Calculated properties

With r²SCAN + T-matrix and Boltzmann transport, we obtain for an As dopant on an O site in m-ZrO₂ (O site with CN = 3, charge q = +5, As off-site after optimization, akin to a close interstitial–vacancy pair, carrier scattering excluded, defect conc. 1E20/cm³, directional avg.) (remark: this method missed its lab check on dopants that give free carriers; the defect's scattering is probably a little low; the host's anharmonic force constants fit less well than usual) a lattice thermal conductivity at 300 K (free paths limited by boundaries to 20 nm) of 3.89 W/(m K), a lattice thermal conductivity at 300 K (free paths limited by boundaries to 100 nm) of 5.12 W/(m K) and a lattice thermal conductivity at 300 K (free paths limited by boundaries to 1000 nm) of 6.45 W/(m K).

Calculations on a C dopant on a Se site in ZnSe (charge state -2, free-carrier scattering neglected) with HSE06 (partly with r²SCAN force constants) + T-matrix and Boltzmann transport (remark: the same calculation in r2SCAN missed its lab check on dopants that give free carriers; the defect's scattering is probably a little low) yield a lattice thermal conductivity at 300 K (1e17 defects/cm³) of 17.5 W/(m K), a lattice thermal conductivity at 300 K (1e18 defects/cm³) of 17.4 W/(m K), a lattice thermal conductivity at 300 K (1e19 defects/cm³) of 16.7 W/(m K), a lattice thermal conductivity at 300 K (1e20 defects/cm³) of 13.2 W/(m K) and a lattice thermal conductivity at 300 K (1e21 defects/cm³) of 6.98 W/(m K).

Calculations on a vanadium dopant on an Al site in sapphire (Al₂O₃) (1×10^20 uncharged defects per cm³, each with 2 unpaired electrons, mean over directions) with PBEsol (partly with r²SCAN force constants) + T-matrix and Boltzmann transport (remark: the same calculation in r2SCAN missed its lab check; leaves out scattering by the defect's spin or reorientation; sensitive to a small gap between the defect's levels) yield a lattice thermal conductivity at 300 K (with only the defect's mass change) of 34.4 W/(m K) and a lattice thermal conductivity at 300 K (with only the defect's force-constant change) of 34.8 W/(m K).

Calculations on interstitial Ni in α-Ga2O3 in R-3c (charge +2, 2 unpaired electrons, no free-carrier scattering, 1e20 defects/cm³) with PBEsol (partly with r²SCAN force constants) + T-matrix and Boltzmann transport (remark: the same calculation in r2SCAN missed its lab check on dopants that give free carriers; the defect's scattering is probably a little low; leaves out scattering by the defect's spin or reorientation) yield a lattice thermal conductivity at 300 K (perpendicular to c) of 12.2 W/(m K) and a lattice thermal conductivity at 300 K (along c) of 12.7 W/(m K).

With r²SCAN + T-matrix and Boltzmann transport, we obtain for a Fe dopant on an In site in ZnInGaO₄ in R3m (ordered structure, charge state +1, 4 unpaired electrons, phonon-carrier scattering neglected, defect concentration 1×10²⁰ cm⁻³, directionally averaged) (remark: this method missed its lab check on dopants that give free carriers; the defect's scattering is probably a little low; leaves out scattering by the defect's spin or reorientation; the change in the bonds probably reaches beyond the atoms calculated; the real, disordered material conducts heat much less well) a lattice thermal conductivity at 300 K (free paths limited by boundaries to 20 nm) of 5.03 W/(m K), a lattice thermal conductivity at 300 K (free paths limited by boundaries to 100 nm) of 8.46 W/(m K) and a lattice thermal conductivity at 300 K (free paths limited by boundaries to 1000 nm) of 13.9 W/(m K).

With r²SCAN + T-matrix and Boltzmann transport, we obtain for a H dopant on a Sb site in AlSb (charge q = 0, off-site relaxation of H, quasi-interstitial beside the vacant site) (remark: this method missed its lab check; rough, as an atom is too loosely held to be harmonic) a lattice thermal conductivity at 300 K (1e17 defects/cm³) of 62.1 W/(m K), a lattice thermal conductivity at 300 K (1e18 defects/cm³) of 56.6 W/(m K), a lattice thermal conductivity at 300 K (1e19 defects/cm³) of 34.2 W/(m K) and a lattice thermal conductivity at 300 K (1e20 defects/cm³) of 11.3 W/(m K).

With PBEsol (partly with r²SCAN force constants) + T-matrix and Boltzmann transport, we obtain for a C dopant on a N site in beta-Si₃N₄ (Wyckoff 2c N site on the 3-fold axis, charge state +1, off-centre C, phonon–carrier scattering neglected, n_d = 1×10²⁰ cm⁻³, orientation-averaged) (remark: the same calculation in r2SCAN missed its lab check on dopants that give free carriers; the defect's scattering is probably a little low; this method makes the pure crystal's conductivity far too high) a lattice thermal conductivity at 300 K (free paths limited by boundaries to 20 nm) of 18.6 W/(m K), a lattice thermal conductivity at 300 K (free paths limited by boundaries to 100 nm) of 40.2 W/(m K) and a lattice thermal conductivity at 300 K (free paths limited by boundaries to 1000 nm) of 77.6 W/(m K).

With HSE06 (partly with r²SCAN force constants) + T-matrix and Boltzmann transport, we obtain for a Ta dopant on a Ga site in GaAs (charge state +1, 1 unpaired electron, free-carrier scattering neglected, defect concentration 1 × 10²⁰ cm⁻³) (remark: the same calculation in r2SCAN missed its lab check on dopants that give free carriers; the defect's scattering is probably a little low; leaves out scattering by the defect's spin or reorientation; from a small supercell, whose images affect the defect strongly; rough, as its distortion may be an artifact of one k-point; the force constants are rough) a lattice thermal conductivity at 300 K (free paths limited by boundaries to 20 nm) of 5.34 W/(m K), a lattice thermal conductivity at 300 K (free paths limited by boundaries to 100 nm) of 9.80 W/(m K) and a lattice thermal conductivity at 300 K (free paths limited by boundaries to 1000 nm) of 15.6 W/(m K).

Calculations on interstitial C in MgO (charge state +4, free-carrier scattering neglected) with r²SCAN + T-matrix and Boltzmann transport (remark: this method missed its lab check on dopants that give free carriers; the defect's scattering is probably a little low) yield a lattice thermal conductivity at 300 K (1e17 defects/cm³) of 53.7 W/(m K), a lattice thermal conductivity at 300 K (1e18 defects/cm³) of 53.3 W/(m K), a lattice thermal conductivity at 300 K (1e19 defects/cm³) of 49.7 W/(m K), a lattice thermal conductivity at 300 K (1e20 defects/cm³) of 32.9 W/(m K) and a lattice thermal conductivity at 300 K (1e21 defects/cm³) of 13.4 W/(m K).

Calculations on Co on Si's site in zinc-blende GeSi in F-43m (ordered model, neutral, 1 unpaired electron, 1e20 defects/cm³) with HSE06 (partly with r²SCAN force constants) + T-matrix and Boltzmann transport (remark: the same calculation in r2SCAN missed its lab check; leaves out scattering by the defect's spin or reorientation; rough, as its electronic state depends on the k-points; the real, disordered material conducts heat much less well) yield a lattice thermal conductivity at 300 K (with only the defect's mass change) of 108 W/(m K) and a lattice thermal conductivity at 300 K (with only the defect's force-constant change) of 33.1 W/(m K).

With r²SCAN + T-matrix and Boltzmann transport, we obtain for La on Be's site in wurtzite BeO in P63mc (charge +1, no free-carrier scattering, averaged over directions) (remark: this method missed its lab check on dopants that give free carriers; the defect's scattering is probably a little low) a lattice thermal conductivity at 300 K (1e17 defects/cm³) of 351 W/(m K), a lattice thermal conductivity at 300 K (1e18 defects/cm³) of 337 W/(m K), a lattice thermal conductivity at 300 K (1e19 defects/cm³) of 270 W/(m K), a lattice thermal conductivity at 300 K (1e20 defects/cm³) of 111 W/(m K) and a lattice thermal conductivity at 300 K (1e21 defects/cm³) of 22.5 W/(m K).

Calculations on an O dopant on a Sb site in GaSb (charge state -1, off-center O, free-carrier scattering neglected, defect concentration 1×10²⁰ cm⁻³) with PBEsol (partly with r²SCAN force constants) + T-matrix and Boltzmann transport (remark: the same calculation in r2SCAN missed its lab check on dopants that give free carriers; the defect's scattering is probably a little low; from a small supercell, whose images affect the defect strongly; the host's gap nearly or wholly closes in this functional; sensitive to a small gap between the defect's levels) yield a lattice thermal conductivity at 300 K (with only the defect's force-constant change) of 9.22 W/(m K).

With r²SCAN + T-matrix and Boltzmann transport, we obtain for a Mn dopant on an In site in bixbyite In₂O₃ (C2-symmetric In site, charge +1, 3 unpaired electrons, free-carrier scattering excluded, 1×10²⁰ defects cm⁻³) (remark: this method missed its lab check on dopants that give free carriers; leaves out scattering by the defect's spin or reorientation) a lattice thermal conductivity at 300 K (with only the defect's mass change) of 13.1 W/(m K).

Calculations on a Re dopant on a Si site in 4H-SiC (4H, Si(h) site, charge state +1, 2 unpaired electrons, free-carrier scattering neglected, defect concentration 1×10²⁰ cm⁻³) with PBEsol (partly with r²SCAN force constants) + T-matrix and Boltzmann transport (remark: the same calculation in r2SCAN missed its lab check on dopants that give free carriers; the defect's scattering is probably a little low; leaves out scattering by the defect's spin or reorientation; from a small supercell, whose images affect the defect strongly) yield a lattice thermal conductivity at 300 K (perpendicular to c) of 131 W/(m K) and a lattice thermal conductivity at 300 K (along c) of 117 W/(m K).

Calculations on La on In's site in wurtzite InN in P63mc (neutral, 1e20 defects/cm³, averaged over directions) with HSE06 (partly with r²SCAN force constants) + T-matrix and Boltzmann transport (remark: the same calculation in r2SCAN missed its lab check) yield a lattice thermal conductivity at 300 K (free paths limited by boundaries to 20 nm) of 11.3 W/(m K), a lattice thermal conductivity at 300 K (free paths limited by boundaries to 100 nm) of 27.2 W/(m K) and a lattice thermal conductivity at 300 K (free paths limited by boundaries to 1000 nm) of 52.0 W/(m K).

Calculations on substitutional Mn in Si (+1 charge state with 2 unpaired e⁻, excluding scattering by free carriers) with r²SCAN + T-matrix and Boltzmann transport (remark: this method missed its lab check on dopants that give free carriers; leaves out scattering by the defect's spin or reorientation; rough, as it's largely extrapolated to long waves) yield a lattice thermal conductivity at 300 K (1e21 defects/cm³) of 28.2 W/(m K).